First-principles data

Task: estimate the rev-vdW-DF2 result for a bilayer of GaSe-type Ga2SSe (Se-Ga-Ga-S from the bottom) on GaS sliding from AbbA BaaB to AbbA CbbC stacking (bottom-up stacking notation, uppercase anions, strained into a commensurate 1×1 cell) (remark: not checked against measurements).
Answer: in-plane lattice parameter a 3.645 Å, change in the electrostatic potential discontinuity, top-side minus bottom-side vacuum 2.1 mV and 2D switchable OOP polarization (half the absolute change in dipole moment per area) 0.009 pC/m